| crystal | space group | system | theory | remark | result |
|---|---|---|---|---|---|
| CoNiPd2As2 | Ibam | - | r2SCAN | - | quadrupole coupling size (Ni) 3.03 MHz; highest NQR line (Ni) 1.57 MHz; field gradient Vzz (As) -6.32 ×10²¹ V/m²; field gradient's asymmetry (As) 0.33; quadrupole coupling size (As) 47.5 MHz; highest NQR line (As) 24.2 MHz |
| BaAu4Al4 | No. 87 | - | r2SCAN | metallic, and in good metals electrons carry most of the heat | bulk over shear modulus 2.30; longitudinal sound speed 3.96 km/s; transverse sound speed 2.08 km/s; mean sound speed 2.32 km/s; Debye temperature 250 K; minimum lattice thermal conductivity 0.59 W/(m K) |
| HfCoSi3 | No. 65 | - | r2SCAN | - | interband ε2 (3 eV) 16; interband ε2 (5 eV) 15 |
| SrPt4Bi | No. 216 | - | r2SCAN | - | mean Bader charge (Sr) 1.38 e; mean Bader charge (Pt) -0.51 e; mean Bader charge (Bi) 0.67 e |
| Ca3AgAu | No. 6 | - | r2SCAN | - | states at Fermi level with spin-orbit coupling 0.58 per eV per atom |
| Tl5Nb2S4Cl9 | No. 71 | - | r2SCAN+rVV10 | - | electron effective mass 2.10 m_e |
| Sc3RuPd2 | No. 123 | - | r2SCAN | - | permittivity at 633 nm (ε1) -3.3; permittivity at 633 nm (ε2) 12 |
| KCr3S5 | No. 12 | - | r2SCAN | - | field gradient Vzz (K) -1.94 ×10²¹ V/m²; field gradient's asymmetry (K) 0.73; quadrupole coupling size (K) 2.82 MHz; highest NQR line (K) 1.53 MHz |
| La2Ag2Si3 | No. 63 | - | r2SCAN | - | reflectance (450 nm) 51 %; reflectance (550 nm) 50 %; reflectance (633 nm) 51 %; reflectance (650 nm) 51 % |
| Y3Mg3CuAuAl | No. 174 | - | r2SCAN | - | reflectance (450 nm) 55 %; reflectance (550 nm) 67 %; reflectance (633 nm) 64 %; reflectance (650 nm) 64 % |
| Mg3Mn4S8 | No. 12 | - | r2SCAN | - | mean Bader basin volume (Mg) 5.5 Å³; mean Bader basin volume (Mn) 10.8 Å³; mean Bader basin volume (S) 26.4 Å³ |
| BaCu4SnP2 | No. 123 | - | r2SCAN | - | wavelength (dip in reflectance) 450 nm; reflectance (dip in reflectance) 31 % |
| Ba4PSe2Br | P2/m | - | r2SCAN+rVV10 | - | formation energy -2.09 eV/atom |
| PtAs2 | No. 58 | - | r2SCAN | - | states at the Fermi level 0.088 per eV per atom |
| NbNiRh | No. 38 | - | r2SCAN | - | shear modulus 67.2 GPa; Young's modulus 184 GPa; Poisson ratio 0.37; density 10 g/cm³; hydrostatic bulk modulus 228 GPa; universal anisotropy index 2.0 |
| SrCoF6 | R-3 | - | r2SCAN+U | - | elastic constant (C15) 15.7 GPa |
| Na2Co2TeO6 | C2/m | - | r2SCAN+U | - | mean spins with what they induce (Co) 3 μB |
| MnRhAs2 | P-3m1 | - | r2SCAN | - | resistivity times mean free path along worst axis 17.8 ×10⁻¹⁶ Ω m²; spin polarisation of current 55 % |
| NiRhAl2 | No. 51 | - | r2SCAN | metallic, and in good metals electrons carry most of the heat | electronic thermal conductivity by Wiedemann Franz at 300 K (PBEsol) 73 W/(m K); bulk over shear modulus 2.88; longitudinal sound speed 6.31 km/s; transverse sound speed 3.07 km/s; mean sound speed 3.45 km/s; Debye temperature 442 K; minimum lattice thermal conductivity 1.3 W/(m K) |
| Y3Sb | No. 86 | Sb-121 Mossbauer data | r2SCAN+rVV10 | - | isomer shift against InSb (Sb) 1.91 mm/s |
| Mg5Pt4In | No. 123 | - | r2SCAN | - | states at the Fermi level per eV per atom of its element (Pt 5d) 0.11; states at the Fermi level per eV per atom of its element (In 5s) 0.087; states at the Fermi level per eV per atom of its element (In 5p) 0.45 |
| KBiP4O12 | P21/c | - | r2SCAN | - | electron mass (at 17° from the normal to the bc plane) 2.2 m_e; electron mass (along b) 2.7 m_e; electron mass (at 17° from c) 4.9 m_e |
| Cs2AgNbS4 | Fddd | - | r2SCAN+SOC | - | valence spin splitting 0.00 meV; valence spin splitting coefficient α 0.00 eV Å; conduction spin splitting 0.00 meV; conduction spin splitting coefficient α 0.00 eV Å |
| YMgPd4Zn2 | No. 166 | - | r2SCAN | - | volume 16.4 Å³/atom |
| Cs2KScAt6 | No. 225 | - | r2SCAN+SOC | - | valence spin splitting 0.00 meV; valence spin splitting coefficient α 0.00 eV Å; conduction spin splitting 0.00 meV; conduction spin splitting coefficient α 0.00 eV Å |
| ScIBr2 | No. 12 | - | r2SCAN+rVV10 shifted to the HSE06 gap | - | refractive index at 589 nm (at 22° from c) 2.09; refractive index at 589 nm (at 38° from a) 2.18; refractive index at 589 nm (along b) 2.23 |
| Sr5Bi2OS | No. 123 | - | r2SCAN+rVV10 | - | formation energy -1.83 eV/atom |
| Sr3Pd2O6 | No. 15 | - | r2SCAN | - | electron effective mass 8.20 m_e |
| BaCu3Al2 | No. 63 | - | r2SCAN | metallic, and in good metals electrons carry most of the heat | bulk over shear modulus 1.97; longitudinal sound speed 4.53 km/s; transverse sound speed 2.49 km/s; mean sound speed 2.78 km/s; Debye temperature 311 K; minimum lattice thermal conductivity 0.75 W/(m K) |
| SrMnF5 | No. 15 | - | r2SCAN+U | - | mean Bader basin volume (Sr) 17.1 Å³; mean Bader basin volume (Mn) 7.6 Å³; mean Bader basin volume (F) 16.7 Å³ |
| BaV2O6 | No. 21 | - | r2SCAN shifted to the HSE06 gap | - | onset of direct absorption at 1 per μm 4.54 eV; theoretical onset above band gap 0.19 eV; onset of direct absorption at 10 per μm 4.77 eV; direct absorption at 589 nm 0.00 per μm; efficiency of an ideal solar cell 0.5 μm thick by direct absorption 0.0 % |
| AlAsO4 | P3121 | - | r2SCAN | - | electrons per atom (filled shells, Al 3p) 0.7; band centre from the valence band top (filled shells, Al 3p) -3.34 eV; electrons per atom (filled shells, As 4s) 0.5; band centre from the valence band top (filled shells, As 4s) -8.45 eV; electrons per atom (filled shells, As 4p) 1.2; band centre from the valence band top (filled shells, As 4p) -4.59 eV |